Simulation summary

Formula; Space group; Case; Method; Remark; Result
gas-phase ion-pair dissociation e⁻ + HfClBr → HfCl⁺ + Br⁻ + e⁻; -; -; r2SCAN-D4//ωB97X-D3(BJ); not checked against measurements; thermochemical threshold energy at 0 K 8.24 eV
Ru(0001) (clean surface); -; "dicarbonyl(cyclopentadienyl)(ethyl)ruthenium adsorbed on a full inhibitor layer of bis(dimethylamino)dimethylsilane (bound by SiMe2(NMe2)2 → SiC6H17N2* + ½ H2; 1.9 per nm²), surface cell area 1.57 nm², p = 10 Pa"; transition-state theory on r2SCAN+rVV10; "not checked against measurements; with estimated vibrations"; log10 of the equilibrium fractional coverage by the intact molecule, ignoring reactions (250 °C) -8.5
hydroxyl-covered (0001) face of alpha-Al2O3 with 15.3 bridged OH groups/nm²; -; band of the O-H stretch of weakly hydrogen-bonded OH bonded to two Al (2 modes per cell) at the reacting site after the step O-H* + O-MoF5* → (O)2MoF4* + HF (earlier: MoF6 binds at O-H and loses F as HF), cell area 1.4 nm²; DFT (PBEsol); "not checked against measurements; the product may have lower forms; rough, from few k-points"; infrared intensity (per cell, summed over both in-plane directions) 25 km/mol
unimolecular decomposition of SiHCl2(g) to SiHCl(g) and Cl(g); -; -; B2GP-PLYP-D3(BJ)//ωB97X-D3(BJ); not checked against measurements; bond dissociation energy at 0 K 3.37 eV
In-Ga-Zn oxide (amorphous, 5:1:3 metal atomic ratio); -; "Zn atom (with a share of the trapped electrons; neighbours O at 1.98, 2.02 and 2.09 Å; nearest metal In at 2.64 Å; 2.36 Å from the defect) at interstitial H (charge -1; as a hydroxyl; nearest metals Zn at 2.4 Å, Zn at 2.5 Å, In at 2.5 Å, In at 2.9 Å and In at 3.3 Å)"; HSE06 ΔSCF on r2SCAN geometries; "not checked against measurements; a learned potential made the glass; it may ionize in a larger cell; metals trap two of the electrons, and in HSE06 such forms are almost never as stable as charge +1; includes a lasting rearrangement of the glass; without the cell's charged background, about 0.2 eV higher per unit of positive charge"; core-level Zn 2p binding-energy shift (relative to its element's mean in the defect-free film) -0.15 eV
ordered In0.125Al0.875N; Cm; chromium at the aluminum position, ordered-alloy cell, site 4b, N coordination number 4, mean interatomic distance to these N atoms 1.89 Å; DD-RSH-CAM; this method missed its lab check on levels; emission width at 300 K (electron capture at charge +1) 0.75 eV
gaseous SbCl2(SH); -; name: dichloro(sulfanyl)antimony; ωB97X-D3(BJ); -; "Sb-Cl distance (center to ligand) 2.330 Å; Sb-S distance 2.380 Å; Cl-Sb-Cl angle 95 degrees; smallest Cl-Sb-S angle 97 degrees; largest Cl-Sb-S angle 98 degrees"
silanol-terminated SiO2 (α-cristobalite, (101) face) with 4.9 single ≡Si–OH sites per nm²; -; "C atom (in a molecule with no bond to the surface; bonded to 3 H and C; one of 8 alike) of intact adsorbed Hf(NEt2)4, 0.61 nm⁻² coverage"; PBEsol ΔSCF on r2SCAN+rVV10 geometries; "not checked against measurements; at best metastable, as a reacted form is lower"; core-level C 1s binding-energy shift (relative to C bonded to 3 H and C in gaseous Hf(NEt2)4) 0.28 eV
AbA/BcB/AbA/BaB/AbA-stacked 5-layer WS2; -; anion positions in capital letters, lowest atomic plane first; r2SCAN+rVV10; not checked against measurements; theoretical band gap 1.2 eV
In-Ga-O in the amorphous phase (In:Ga at. ratio 3:1); -; "O atom (bonded to 2 In and 1 Ga; 3.19 Å from the defect) at an O vacancy holding one H (charge +1; as H on metal; the missing O was bonded to 3 In and 1 Ga; nearest metals In at 2.1 Å, In at 2.4 Å, In at 2.5 Å, Ga at 3.2 Å and Ga at 3.4 Å)"; LAK on r2SCAN geometries; "such values missed their lab check; a learned potential made the glass; includes a lasting rearrangement of the glass"; quadrupole coupling C_Q of ¹⁷O 4.66 MHz
gas-phase dissociative ionization e⁻ + AlMe2(SiMe3) → AlMe2 + SiMe3⁺ + 2 e⁻; -; -; CCSD(T)//ωB97X-D3(BJ); not checked against measurements; thermochemical threshold energy at 0 K 9.25 eV
Hf2Si2O5N2 in the amorphous state; -; reaction Si-N + HF → Si-F + H-N of one molecule with one Si-N bond, N bound to 3 Si is displaced from Si with 2 O and 2 N ligands, at a single representative 1.7 Å bond forming Si–N–Si angles of 122° and 123°; r2SCAN on r2SCAN+rVV10 geometries; "barely checked against measurements; a learned potential made the glass; probably about 0.2 eV too low, to judge by coupled cluster on molecules; the search is unsure in glasses with a metal; the attacked bond doesn't fully break; a higher saddle may lie on the way"; transition-state energy (relative to the free gas and the empty glass) 1.07 eV